When hexagonal Cs₂TiGe₃O₉ (P6₃/m) (+1.5% biaxial strain in the (0001) plane, other dimensions held) is calculated with PBE, the computed direct band gap is 2.970 eV.
We ran PBEsol on monoclinic Ba₂LaTaO₆ (C2/m) (-1% biaxial strain in the (001) plane) and found that its computed direct band gap is 3.731 eV.
We ran rev-vdW-DF2 on PbSnO2 (Pma2) (-1% biaxial strain in the (001) plane) and found that its computed direct band gap is 1.840 eV.
We ran rSCAN on La2NiZnO6 (R-3) (+3% uniaxial strain along [0001], other dimensions held) and found that its computed direct band gap is 1.381 eV.